DFT results

The point defect Co_Cu in CuInSiTe4 (No. 82) (1 of 5 replaced) was studied in r²SCAN (remark: doubtful: the run may have ended in a false, metastable or unconverged electronic or spin state), where its substitution energy E_sub equals 1.0 eV.
The point defect P_As (next to 4 Ga) in In2Ga2BAs5 (No. 119) (1 of 25 replaced) was studied in PBEsol, where its substitution energy E_sub equals -0.2 eV.
Mo substituting for W (site 2 of 4) in W4Ni3 (P1) (1 in 16) was studied in PBEsol, where its substitution energy E_sub equals -0.2 eV.
Within r²SCAN+SOC, the point defect K_Cs (18-fold site) in Cs2PdBi2 (No. 15) (1 of 12 replaced) (remark: doubtful: it includes the strain energy of another functional's geometry) is found to have a substitution energy E_sub of 0.3 eV.
Within HSE06, the point defect Cu_Ga in zincblende gallium(III) antimonide (1 of 16 replaced) (remark: doubtful) is found to have a substitution energy E_sub of 1.6 eV.
The point defect Sn_As (next to 3 Al and 1 In) in In2Al4As3Sb3 (No. 1) (1 of 6 replaced) was studied in HSE06, where its substitution energy E_sub equals 1.8 eV.
The point defect Mn_Si in disilicon dinitride oxide (No. 36) (1 of 16 replaced) was studied in r²SCAN, where its substitution energy E_sub equals 4.2 eV.
The point defect Ga_Si (site 1 of 2) in Ba2NiSi3 (No. 189) (1 of 18 replaced) was studied in PBEsol, where its substitution energy E_sub equals 0.3 eV.